* Ba2Ga4Pd3Sn in C222, orthorhombic, La replacing Ba, substituted fraction x = 1/6: DFT (PBEsol) density of states within about 0.4 eV of the Fermi level 0.545 states/eV per atom
* AlAs8Ga3In6P2 in C2, monoclinic: HSE06 hybrid DFT density 5.144 g/cm³, mean distance to the nearest neighbour 2.522 Å, lattice constant a 5.879 Å, lattice constant b 29.63 Å, lattice constant c 5.879 Å, β of the conventional cell 90.13 °
* SSb2Te2, neutral S vacancy defect (6-fold site) in a sheet, 40 atoms/cell: DFT-LDA (remark: doubtful: the cells may differ in a second way, such as a distortion that only some of them made, so their differences needn't come from the stated change) ionization energy 5.44 eV
* AgHfPt6 in P4/mmm, tetragonal, neutral Pt-on-Ag antisite defect, 32 atoms/cell: r2SCAN+SOC density of states within about 0.4 eV of the Fermi level 0.783 states/eV per atom